[PBE+D3] zinc blende cadmium(II) oxide (110), 9.0 Å thin film: electron affinity = 5.13 eV
[DFT (r2SCAN)] PaSO (space group F-43m), (110) surface, 10.5 Å film: E_surf = -0.76 J/m2
[DFT (r2SCAN)] In2AlP3 (space group P1): calculated band gap Eg = 1.83 eV
[DFT (r2SCAN)] CsCl-type LiPb, point defect V_{Li}^{×}, 32 atoms per supercell: N(E) within ~0.4 eV of EF = 0.343 states/eV per atom
[DFT (LDA)] MgO (magnesia) (space group F-43m), (110) face, 11.2 Å thin film: ionization potential (IP) = 5.82 eV; vs measured: MgO (Fm-3m): ionisation energy = 6.7 eV (MIES)
[HSE06@PBE] Sr2Ca2SiGe (space group Pmn21): calculated lowest direct bandgap = 0.856 eV
[DFT-PBE] PdNiBiSb (space group P3m1): N(E) within ~0.2 eV of EF = 0.592 states/eV per atom, average vF = 6.191 10⁵ m/s
[DFT-PBEsol] Hf2ZrTiO8 (space group Pm): ΔHf = -3.45 eV/atom